First-principles data

compound & system & functional & remark & result \\
\hline
MoO2Br···CH3Br product complex formed by gas-phase abstraction from MoO2Br2 by CH3 & doublet spin state & ωB97X-D3(BJ) & - & Mo-Br bond length (bond that breaks during the reaction) 2.57 angstrom; Mayer bond order of the Mo–Br bond broken in the reaction 0.52; separation of the carbon and bromine atoms between which the reaction forms a bond 1.94 angstrom; C–Br Mayer BO (bond made in the reaction) 0.95 \\
pre-reaction complex of the gas-phase ligand exchange MoBr4 + SiH2Cl2 → MoBr3Cl + SiH2BrCl & S = 1 & ωB97X-D3(BJ) & - & Mo-Br bond length (bond that breaks during the reaction) 2.38 angstrom; Mayer bond order of the Mo–Br bond broken in the reaction 1.11; Si-Cl bond length (bond that breaks during the reaction) 2.08 angstrom; Mayer bond order of the Si–Cl bond broken in the reaction 0.99; separation of the molybdenum and chlorine atoms between which the reaction forms a bond 2.72 angstrom; Mo–Cl Mayer BO (bond made in the reaction) 0.33 \\
intermediate in the gas-phase formation of MoH(O)2Br and BH2Br from MoO2Br2 and BH3 via ligand exchange & singlet, whose only reacting bonds are the old Mo-Br and the new Mo-H, off the path & ωB97X-D3(BJ) & - & Mo-Br bond length (bond that breaks during the reaction) 2.42 angstrom; Mayer bond order of the Mo–Br bond broken in the reaction 1.05; B-H bond length (bond that breaks during the reaction) 2.83 angstrom; Mayer bond order of the B–H bond broken in the reaction 0.00; separation of the molybdenum and hydrogen atoms between which the reaction forms a bond 1.66 angstrom; Mo–H Mayer BO (bond made in the reaction) 0.91 \\
gas-phase transition state leading from MoO2Br2 + SiH(NH2)3 to MoH(O)2Br + SiBr(NH2)3 & singlet path; second reactant: a molecular model of a hydride on nitride; surface modeled: silicon nitride & ωB97X-V & another of the model's groups binds in the highest saddle, which may lie too low & r(Mo–Br) for the bond being broken 2.86 angstrom; Mayer bond order of the breaking Mo–Br bond 0.44; r(Si–H) for the bond being broken 1.72 angstrom; Mayer bond order of the breaking Si–H bond 0.42; forming Mo–H bond length 1.81 angstrom; Mayer bond order of the forming Mo-H bond 0.50 \\
the gas-phase protolysis MoO2Br2 + N2H4 → MoO2(NH2NH)Br + HBr & - & ωB97X-D3(BJ) & - & Mo–Br interatomic distance for the bond that reacts in the first reactant 2.38 angstrom; MBO(Mo–Br) for the reacting bond in the first reactant 1.03; Mo Hirshfeld charge (first reactant) 0.83 e; d(H–N) of the reacting bond in the second reactant 1.02 angstrom; Mayer bond order of the reacting H-N bond in the second reactant 0.99 \\
gaseous MoBr2(CO) & name: dibromo(carbonyl)molybdenum & ωB97X-D3(BJ) & - & center-to-ligand Mo-Br separation 2.443 angstrom; d(Mo–C) 2.049 angstrom; angle between two Mo–Br bonds 147 °; minimum bond angle θ(Br–Mo–C) 106 °; θ_max(Br–Mo–C) 107 ° \\
gas-phase abstraction pathway from MoBr4 + H to MoBr3 + HBr & - & ωB97X-D3(BJ) & - & Mo–Br interatomic distance for the bond that reacts in the first reactant 2.36 angstrom; MBO(Mo–Br) for the reacting bond in the first reactant 1.17; Mo Hirshfeld charge (first reactant) 0.49 e \\
gas-phase reaction MoO2Br2 + Si(OOH)(OSiH3)3 → MoO2(OOSi(OSiH3)3)Br + HBr & second reactant: a molecular model of a hydroperoxide; surface modeled: silica & ωB97X-D3(BJ) & - & Mo–Br interatomic distance for the bond that reacts in the first reactant 2.38 angstrom; MBO(Mo–Br) for the reacting bond in the first reactant 1.03; Mo Hirshfeld charge (first reactant) 0.83 e; d(H–O) of the reacting bond in the second reactant 0.97 angstrom; Mayer bond order of the reacting H-O bond in the second reactant 0.96 \\
gas-phase reaction MoO2Br2 + cyclo[NHSiH2NHSiH2] → MoO2(cyclo[NSiH2NHSiH2])Br + HBr & second reactant: a molecular model of a silazane ring of two Si; surface modeled: silicon nitride & ωB97X-D3(BJ) & - & Mo–Br interatomic distance for the bond that reacts in the first reactant 2.38 angstrom; MBO(Mo–Br) for the reacting bond in the first reactant 1.03; Mo Hirshfeld charge (first reactant) 0.83 e \\
pre-reaction complex for the gas-phase abstraction reaction MoO2Br2 + CH3 → MoO2Br + CH3Br & doublet spin state & ωB97X-D3(BJ) & - & Mo-Br bond length (bond that breaks during the reaction) 2.40 angstrom; Mayer bond order of the Mo–Br bond broken in the reaction 1.02; separation of the carbon and bromine atoms between which the reaction forms a bond 3.38 angstrom; C–Br Mayer BO (bond made in the reaction) 0.00 \\
gaseous MoBr(CO)3⁺ & triplet, cation of: bromotricarbonylmolybdenum & ωB97X-D3(BJ) & - & d(Mo–Br) 2.349 angstrom; minimum center–ligand bond length r(Mo–C) 2.007 angstrom; maximum Mo–C distance (central atom to ligand) 2.203 angstrom; minimum bond angle θ(Br–Mo–C) 100 °; θ_max(Br–Mo–C) 163 °; smallest ∠(C–Mo–C) 89 ° \\
gas-phase protolysis MoO2Br2 + (CH3)2NNH2 → MoO2(CH3N(CH3)NH)Br + HBr & - & ωB97X-D3(BJ) & - & Mo–Br interatomic distance for the bond that reacts in the first reactant 2.38 angstrom; MBO(Mo–Br) for the reacting bond in the first reactant 1.03; Mo Hirshfeld charge (first reactant) 0.83 e; d(H–N) of the reacting bond in the second reactant 1.01 angstrom; Mayer bond order of the reacting H-N bond in the second reactant 0.99 \\
gaseous MoO2Br2 & - & PBE0-D3(BJ) & - & Mo–Br(ligand) bond length at the Mo centre 2.391 angstrom; Mo–O(ligand) bond length at the Mo centre 1.661 angstrom; q_IAO(Mo) of the central atom 1.49 e; Bader charge on the central Mo 2.37 e \\
gaseous MoBr2(CO)⁺ & quartet, cation of: dibromo(carbonyl)molybdenum & ωB97X-D3(BJ) & - & center-to-ligand Mo-Br separation 2.327 angstrom; d(Mo–C) 2.099 angstrom; angle between two Mo–Br bonds 119 °; bond angle ∠(Br–Mo–C) 98 ° \\